First-principles data

## unsupported 5-cation-layer Hf0.5Zr0.5O2 (101) slab cleaved from the tetragonal P42/nmc phase, indexing cell 3.6 × 3.6 × 5.2 Å, alternate-plane Hf/Zr order, adsorbate per face: 4 O as peroxide per 45 Å²
r2SCAN+rVV10 results
remark: not checked against measurements; it may have no barrier to the lower form; only metastable
magnitude of the lateral cation–anion polar displacement at the film's mid-thickness: 0.050 Å
magnitude of the out-of-plane cation–anion polar displacement at the film center: 0.001 Å